formula  space group  functional  result
OsCl3 (osmium trichloride)  P6_3/mcm  r2SCAN+rVV10  cell volume per atom 22.4 Å3/atom
Mg4Sn2Te3I6  P-3m1  r2SCAN+rVV10  calculated electronic band gap 0.34 eV